Computed values

At the HSE06 level, Zn3HgO4 (P-4m2) shows a mean electron effective mass of 0.18 m_e.